First-principles data

Task: estimate the HISS result for a neutral antimony self-interstitial (Sb(i)) in BaIn4Sb2 (barium indium antimonide) (C2/m, No. 12) (cell size N_atoms = 28).
Answer: density of states within about 0.4 eV of the Fermi level 0.277 states/eV per atom

Q: What does PBEsol give for a neutral vacancy on the nickel sublattice (V(Ni)) in ScIrNiIn intermetallic (F-43m, No. 216) (cell size N_atoms = 32)?
A: The density of states within about 0.4 eV of the Fermi level is 0.557 states/eV per atom.

Q: What does HSE06 give for a neutral vacancy on the silver sublattice (V(Ag)) (14-fold site) in SrAg9Zn3 intermetallic (P-1, No. 2) (cell size N_atoms = 26)?
A: The density of states within about 0.4 eV of the Fermi level is 0.290 states/eV per atom.

Q: What does LDA give for a neutral aluminum self-interstitial (Al(i)) in YGa4Al intermetallic (Pmma, No. 51) (cell size N_atoms = 48)?
A: The density of states within about 0.4 eV of the Fermi level is 0.356 states/eV per atom.